HISS run on substitutional C on the Si site near the interface of nitrided SiO₂ on 4H-SiC(11-20), 0.9 Å into the 4H-SiC from interface 1, at a site bonded to 1 C + 2 N + 1 O (remark: one site in one model; shallow levels aren't counted) finished: most stable defect charge state at the valence-band edge of 4H-SiC = 1 e, defect charge state with the Fermi level at the conduction band edge of 4H-SiC = -1 e